Simulation summary

Sc4As2PS in P2/m, no. 10
functional: r²SCAN
EFG Vzz (P): -0.28 ×10²¹ V/m²
η of the EFG at P: 0.95
EFG Vzz (S): 0.65 ×10²¹ V/m²
η of the EFG at S: 1
S quadrupolar coupling constant CQ (absolute value): 1.09 MHz
highest-frequency S NQR line: 0.631 MHz

Na3TlCe2Se6 in C2/m
functional: r2SCAN+rVV10
EFG Vzz (Tl): 6.74 ×10²¹ V/m²
η of the EFG at Tl: 0.19

TiMo5Si2 in P-4m2
functional: r²SCAN
EFG Vzz (Ti): 0.59 ×10²¹ V/m²
η of the EFG at Ti: 0.00
Ti quadrupolar coupling constant CQ (absolute value): 3.51 MHz
highest-frequency Ti NQR line: 0.753 MHz
EFG Vzz (Si): -0.46 ×10²¹ V/m²
η of the EFG at Si: 0.84

AgCdInCl6 in P-31c
functional: r2SCAN+rVV10
EFG Vzz (Ag): -0.76 ×10²¹ V/m²
η of the EFG at Ag: 0.00
EFG Vzz (Cd): 1.30 ×10²¹ V/m²
η of the EFG at Cd: 0.00
EFG Vzz (In): 0.54 ×10²¹ V/m²
η of the EFG at In: 0.00